First-principles data

PBEsol (partly with r²SCAN force constants) + T-matrix and Boltzmann transport predicts that a germanium substitutional on silicon (GeSi) in 3C-SiC in F-43m, No. 216 (BTE-RTA at 300 K, neutral defect density of 1e20 cm^-3) (remark: the same calculation in r2SCAN missed its lab check; may not be converged in the phonon mesh) has a phonon frequency (below which 50% of the heat is carried) of 3.1 THz and a phonon mean free path (below which 50% of the heat is carried) of 790 nm.

HSE06 on r²SCAN geometries gives a Zn atom (neighbours O at 1.93, 1.98, 2.07 and 2.14 Å; nearest metal Ga at 3.06 Å; 2.06 Å from the defect) at an O vacancy (charge +2; the missing O was bonded to 1 Ga and 3 Zn; nearest metals Zn at 2.1 Å, Zn at 2.1 Å, Ga at 2.1 Å, Zn at 2.3 Å and Ga at 3.1 Å) in amorphous InGaZnO4 (remark: such values missed their lab check; a learned potential made the glass) a quadrupole coupling C_Q of ⁶⁷Zn of -15.0 MHz and a field-gradient asymmetry η of 0.83.

r²SCAN + spin-orbit coupling predicts that BaPtIn2 in Cmcm, No. 63 (structure optimized with r2SCAN, axes chosen so that b > c > a) has a mean Fermi velocity of 5.92 ×10⁵ m/s.

hybrid DFT (HSE06) predicts that the nitrogen-nitrogen pair (NO–NO) in α-Al2O3 in R-3c, No. 167 (charge +2, spin 1, about C1 symmetry, nucleus: O with 4 Al at 1.85 to 2.01 Å, 3.24 Å from the atom with the most spin) has a net p spin on the atom (in its PAW sphere) of 0.022 electrons.